First-principles data

tetragonal K2TeBr4I2 (I4/m) by PBEsol -> lowest zone-center optical phonon frequency (negative if imaginary) 18.48 cm^-1, mean clamped-ion dielectric constant 4.693, mean long-wavelength refractive index 2.166, birefringence (ne − no) 0.199
Li2GeSe2Te (Imm2), +3% biaxial strain in the (001) plane, other dimensions held by r2SCAN (remark: doubtful) -> static dielectric constant 8.6
cubic MgCuP (F-43m) by LDA -> E_form -0.39 eV/atom
YNi3Ga2 (Cmmm) by PET-OMat-S (machine-learned potential) -> bulk modulus 124 GPa